Calculations on a sheet of InScSTe2 (isotropic in-plane strain of +2%) with PBEsol yield a mean NN distance of 2.759 Å, a vertical height h between the lowest and highest atoms of 6.375 Å, a shortest Te–neighbor distance in the first coordination shell of 2.824 Å and a distance from tellurium to the furthest atom in its first coordination sphere of 3.114 Å.

With LDA, we obtain for a sheet of MoSSe (+1.6% in-plane uniaxial strain perpendicular to the shortest lattice vector) a mean NN distance of 2.425 Å, a vertical height h between the lowest and highest atoms of 3.201 Å, a shortest Se–neighbor distance in the first coordination shell of 2.500 Å, a distance from selenium to the furthest atom in its first coordination sphere of 2.513 Å and a resulting in-plane strain in the transverse direction of -0.333 %.

With PBE, we obtain for a sheet of CaCdCl4 (+3% uniaxial strain in its plane, at right angles to a shortest lattice vector, other dimensions held) a mean NN distance of 2.704 Å, a vertical height h between the lowest and highest atoms of 2.824 Å, a shortest Cl–neighbor distance in the first coordination shell of 2.688 Å and a distance from chlorine to the furthest atom in its first coordination sphere of 2.812 Å.

With PBEsol, we obtain for tetragonal NbP (I41md) (+1% equibiaxial strain in (001), other strain components zero) a mean NN distance of 2.532 Å, a shortest P–neighbor distance in the first coordination shell of 2.532 Å and a distance from phosphorus to the furthest atom in its first coordination sphere of 2.544 Å.

With PBE, we obtain for BaGa2As2 (P21/c) (+2.4% biaxial strain in the (001) plane, other dimensions held) a mean NN distance of 2.727 Å, a shortest As–neighbor distance in the first coordination shell of 2.567 Å and a distance from arsenic to the furthest atom in its first coordination sphere of 2.638 Å.

Calculations on Mg3Au (P63/mmc) (+1.6% biaxial strain in the (0001) plane, other dimensions held) with PBE yield a mean NN distance of 2.772 Å, a shortest Mg–neighbor distance in the first coordination shell of 2.761 Å and a distance from magnesium to the furthest atom in its first coordination sphere of 3.133 Å.

With r2SCAN, we obtain for a sheet of WSe2 (isotropic in-plane strain of +0.5%) a mean NN distance of 2.537 Å, a vertical height h between the lowest and highest atoms of 3.310 Å, a shortest Se–neighbor distance in the first coordination shell of 2.537 Å and a distance from selenium to the furthest atom in its first coordination sphere of 2.537 Å.

With r2SCAN, we obtain for cubic BaTiO3 (Pm-3m) (uniaxially strained by -3.6% along [110], zero transverse strain) a mean NN distance of 2.121 Å, a shortest Ba–neighbor distance in the first coordination shell of 2.723 Å and a distance from barium to the furthest atom in its first coordination sphere of 2.824 Å.

Calculations on monoclinic Sb4S2TeSeI4 (Pm) ([010]–[100] shear strain: +3.6%) with PBE+D3(BJ) yield a mean NN distance of 2.782 Å, a shortest S–neighbor distance in the first coordination shell of 2.499 Å and a distance from sulfur to the furthest atom in its first coordination sphere of 2.743 Å.

Calculations on monoclinic Ti2HfMoC4 (C2/m) (uniaxially strained by +2.4% along [010], zero transverse strain) with r2SCAN yield a mean NN distance of 2.182 Å, a shortest Hf–neighbor distance in the first coordination shell of 2.248 Å and a distance from hafnium to the furthest atom in its first coordination sphere of 2.268 Å.

With PBEsol, we obtain for orthorhombic LaYAl2O6 (Imm2) (uniaxially strained by -4.5% along [001], zero transverse strain) a mean NN distance of 1.942 Å, a shortest Al–neighbor distance in the first coordination shell of 1.851 Å and a distance from aluminum to the furthest atom in its first coordination sphere of 1.908 Å.

Calculations on a sheet of GeInSbTe4 (lattice parameters set to GeBiSbTe4 values) with PBE yield a mean NN distance of 2.959 Å, a vertical height h between the lowest and highest atoms of 10.82 Å and an average In-site bond length (6 nearest neighbors) of 3.041 Å.

With rev-vdW-DF2, we obtain for Hg2SSe (Amm2) (on the lattice of Pb2SSe) a mean NN distance of 2.616 Å and an average Hg-site bond length (5 nearest neighbors) of 2.959 Å.

Calculations on orthorhombic Ni3Pd3Sn2 (Pmm2) (lattice parameters set to Ni3Cu3Sn2 values) with PBEsol yield a mean NN distance of 2.563 Å and an average Pd-site bond length (12 nearest neighbors) of 2.651 Å.

With LDA, we obtain for trigonal YScAlN3 (P3m1) (uniaxially strained by +2.4% along [1-100], zero transverse strain) a mean NN distance of 2.201 Å, a shortest Y–neighbor distance in the first coordination shell of 2.339 Å and a distance from yttrium to the furthest atom in its first coordination sphere of 2.346 Å.

With PBE+D3(BJ), we obtain for trigonal Hf2SeTe3 (P3m1) (lattice parameters set to W2SeTe3 values) a mean NN distance of 2.768 Å and an average Hf-site bond length (6 nearest neighbors) of 2.792 Å.